Computed values

the Pb/Ge(110) interface was studied in r²SCAN, where its interfacial energy σ equals 0.65 J/m².

Within r²SCAN, the PtBi2/InGaAs2(001) interface is found to have an interfacial energy σ of 0.62 J/m².

NbIr on β-Ga2O3(-201) was studied in r²SCAN, where its interfacial energy σ equals 0.87 J/m².

the ZrIr3/c-BN(001) interface was studied in r²SCAN, where its interfacial energy σ equals 3.61 J/m².

the CuZn/AlN(0001) interface was studied in r²SCAN, where its interfacial energy σ equals 2.27 J/m².

Within r²SCAN, the Yb3Ge5/4H-SiC(000-1) interface is found to have an interfacial energy σ of 1.97 J/m².

Within r²SCAN, the Os/CdS(000-1) interface is found to have an interfacial energy σ of 1.73 J/m².

the InP3/GaAs(100) interface was studied in r²SCAN, where its interfacial energy σ equals 0.71 J/m².

Within r²SCAN, the La3In/O-terminated diamond(110) interface is found to have an interfacial energy σ of -3.56 J/m².

the V3B2/Si(110) interface was studied in r²SCAN, where its interfacial energy σ equals 1.18 J/m².

Ru on GaAs(001) was studied in r²SCAN, where its interfacial energy σ equals 1.46 J/m².

the AuGa2/GaAs(100) interface was studied in r²SCAN, where its interfacial energy σ equals 0.69 J/m².

the ScAs/H-terminated diamond(111) interface was studied in r²SCAN, where its interfacial energy σ equals 0.91 J/m².

the Ag3Sb/GaN(0001) interface was studied in r²SCAN, where its interfacial energy σ equals 1.46 J/m².

Within r²SCAN, the TaC/InAlAs2(110) interface is found to have an interfacial energy σ of 1.41 J/m².

the Pd5B2/AlGaN2(0001) interface was studied in r²SCAN, where its interfacial energy σ equals 1.22 J/m².